Computed values

beta-silicon nitride, N-site As, charge -3, spin 1/2, on the N site with 3 Si at a mean 1.74 Å, about C1 symmetry, nucleus: Si with 3 N at 1.86 to 1.88 Å, 2.67 Å from the atom with the most spin
functional: DD-PBE0 on HSE06 geometries
remark: this charge is never the stable one; the isotropic part lacks core polarization
²⁹Si Fermi contact term: 37.8 MHz
silicon-29 dipolar hyperfine coupling constant (A∥ − A_iso)/2: -13.5 MHz

3C-SiC (F-43m), vacancy of C next to a vacancy of C, 3C polytype, charge +1, spin 1/2, about Cs symmetry, nucleus: Si with 4 C at 1.88 to 1.92 Å, 3.1 Å from the atom with the most spin, mean of 2 alike
functional: HSE
remark: the isotropic part lacks core polarization
²⁹Si Fermi contact term: -8.43 MHz
silicon-29 dipolar hyperfine coupling constant (A∥ − A_iso)/2: -0.90 MHz